With r2SCAN+rVV10, we obtain for Bi2SeS2 (space group Immm) a number of electrons in occupied 6s states per Bi atom of 2.0, a DOS-weighted average of E − E_VBM over occupied Bi 6s states of -10.23 eV, a number of electrons in occupied 6p states per Bi atom of 2.2, a number of electrons in occupied 4p states per Se atom of 4.7, a DOS-weighted average of E − E_VBM over occupied Se 4p states of -1.74 eV and a number of electrons in occupied 3p states per S atom of 4.7.